First-principles data

Within revPBE+D3(BJ), the (110) surface of AlAs (aluminium arsenide) (8.0 Å slab) is found to have a theoretical band gap of 1.1 eV. Experimentally, bulk AlAs (F-43m) has a band gap of 2.16 eV (approximate).

Ge2Si (11-20) [P3m1, No. 156] (H-capped slab of thickness 4.0 Å) was studied in PBEsol, where its ionization potential equals 4.9 eV.

A neutral Zn vacancy in ZnSnAs2 [R3m] (28-atom cell, from the pure elements) was studied in PET-MAD-S 1.6 (machine-learned potential), where its formation energy equals 2.8 eV.

Within r2SCAN, SnTiSe [P3m1, No. 156] is found to have a volume of 22 Å³ per atom.

Within PBEsol, a 2D slab of GeGa2Te4 is found to have a density of states within about 0.4 eV of the Fermi level of 0.289 states/eV per atom.

Within PBEsol, a sheet of BN [P-6m2] (1 layer) is found to have an ionization potential of 6.0 eV.

TaBa2LaO6 (010) [C2/m, No. 12] (6.1 Å slab) was studied in PBEsol, where its electron affinity equals 2.3 eV.

Within PET-MAD-S 1.6+D3(BJ) (machine-learned potential), HfSiC2 [P3m1, No. 156] is found to have a shear modulus (Hill average) of 70.49 GPa, a Young's modulus (Hill average) of 186.4 GPa, an elastic constant C11 of 314.6 GPa, an elastic constant C12 of 92.20 GPa, an elastic constant C13 of 92.43 GPa and an elastic constant C33 of 394.3 GPa.

A neutral Zn vacancy (site 1 of 3) in CdZn3O4 [P3m1] (32-atom cell) was studied in PBEsol, where its net spin moment of the cell equals 0.000 μB and its largest spin moment on one atom equals 0.000 μB.

Within HSE06@PBE, SnBaS2 [P2_1/c, No. 14] is found to have a theoretical band gap of 2.3 eV. In experiments on it, the band gap is 2.4 eV (monoclinic).

A 2D slab of ordered GaTe0.5Se0.5 [P6_3mc, No. 186] (4L) was studied in r²SCAN+D3(BJ), where its hole mass (harmonic mean over directions) equals 2.314 m_e.

A neutral Hf monovacancy (V_{Hf}) (site 2 of 2) in ordered Hf0.75Ti0.25C [C2/m, No. 12] (32-atom simulation cell) was studied in r2SCAN, where its density of states within about 0.4 eV of the Fermi level equals 0.258 states/eV per atom.

Within LDA, rutile titania is found to have a theoretical widest gap near the Fermi level of 1.693 eV and a theoretical gap between filled and empty levels of 1.693 eV. When TiO2 (P42/mnm) is measured, the band gap is 3.0 eV (rutile).

Within PBE, the (100) surface of Rb2S3 (dirubidium trisulfide) [Cmc2_1, No. 36] (11.3 Å slab) is found to have a mean distance to the nearest neighbour of 2.575 Å, a distance between the film's outermost nuclei of 10.71 Å and a shortest distance between two atoms of 2.081 Å.

Within LDA, a neutral Al-on-As antisite (Al_{As}) (next to 3 Al and 1 Ga) in AlGaInAs3 [P3m1, No. 156] (24-atom simulation cell) is found to have a theoretical gap between filled and empty levels of 0.000 eV.

A 2D slab of ordered W0.5Mo0.5S2 [C2/m, No. 12] (4L) was studied in PBE+D3(BJ), where its mean distance to the nearest neighbour equals 2.403 Å, its height between the outermost atoms equals 21.45 Å and its mean spacing of the layers equals 6.103 Å.

Within PBE, a P-on-S substitution (P_{S}) (site 5 of 5) in Sn2Zr2S7Se [Cm, No. 8] (1/14 substitution) is found to have a lattice constant a of 13.25 Å, a lattice constant b of 7.554 Å, a lattice constant c of 7.346 Å, a mean distance from the doped site to its 3 nearest neighbours of 2.669 Å and a change in volume per atom of 1.815 %.

Within TPSS, SnSi11 [R3, No. 146] is found to have a theoretical widest gap near the Fermi level of 0.391 eV and a theoretical gap between filled and empty levels of 0.391 eV.

An O-on-C substitution (O_{C}) (next to 6 Ta) in Hf2Ta3C5 [I4/mmm, No. 139] (20% O substitution) was studied in LAK, where its density of states within about 0.4 eV of the Fermi level equals 0.380 states/eV per atom.

alpha-lanthanum carbide (001) (16.3 Å slab) was studied in r2SCAN, where its surface energy equals 0.9 J/m².

A neutral P-on-In antisite (P_{In}) (next to 4 As) in GaIn3PAs3 [Pmm2, No. 25] (32-atom simulation cell) was studied in mBJ, where its theoretical widest gap near the Fermi level equals 0.402 eV and its theoretical gap between filled and empty levels equals 0.402 eV.

Within PBE0@PBE, the (001) surface of YNbO4 (yttrium orthoniobate) [P2/c, No. 13] (8.0 Å slab) is found to have an ionization potential of 8.8 eV.

Within PBEsol, NbTiGe2 (010) [Cmmm, No. 65] (7.0 Å slab) is found to have a mean distance to the nearest neighbour of 2.608 Å, a distance between the film's outermost nuclei of 4.736 Å and a shortest distance between two atoms of 2.593 Å.

The (101) surface of Ta2Si (ditantalum silicide) [I4/mcm, No. 140] (5.9 Å slab) was studied in LDA, where its density of states within about 0.2 eV of the Fermi level equals 0.874 states/eV per atom.